Simulation summary

α-cristobalite SiO2(101) with 4.9 single silanols per nm², band of the bend of OH bonded to Hf and Sn (mixed with the bend of OH bonded to Si; the higher in wavenumber of 2 such; one mode per cell) at the reacting site after the step Sn-O-H* + HfCl4 → Sn-O-HfCl3* + HCl (earlier: SnCl4 binds at O-H and loses Cl as HCl, then H2O replaces the grafted group's Cl with OH, releasing HCl (three times)), 1.6 nm² cell; rev-vdW-DF2 (remark: such values missed their lab check in r2SCAN+rVV10; the product may have lower forms); wave number (harmonic): 844 cm-1